DFT results

We ran HSE on an H-occupied O vacancy in amorphous In-Sn oxide with In:Sn = 1:1 (mean over sites) (remark: a learned potential made the glass; not checked against measurements) and found that its reaction energy per H of filling the vacancy from H2 gas (negative if favourable) (charge 0 when empty and +1 when filled, Fermi level at the conduction band minimum) is -0.34 eV and its reaction energy per H of filling the vacancy from H2 gas (negative if favourable) (charge +2 when empty and +1 when filled, Fermi level at the conduction band minimum) is -0.25 eV.

When an O vacancy holding one H in amorphous In-Sn oxide (In:Sn = 5:1) (mean over sites) is calculated with HSE06 (relaxed in HSE06) (remark: a learned potential made the glass; not checked against measurements), the reaction energy per H of filling the vacancy from H2 gas (negative if favourable) (charge 0 when empty and +1 when filled, Fermi level at the conduction band minimum) is -0.88 eV.